## zinc-blende Ge0.5Si0.5, Au interstitial, modeled as ordered, q = +1 defects at 1E20/cm³, 300 K, single-mode relaxation-time approximation, no phonon scattering by electrons or holes
PBEsol (partly with r2SCAN force constants) + T-matrix and Boltzmann transport results
remark: the same calculation in r2SCAN missed its lab check on dopants that give free carriers; may not be converged in the phonon mesh; the real, disordered material conducts heat much less well; rough, as an atom is too loosely held to be harmonic
frequency below which phonons carry 50% of the heat: 2.0 THz
mean free path below which phonons carry 50% of the heat: 74 nm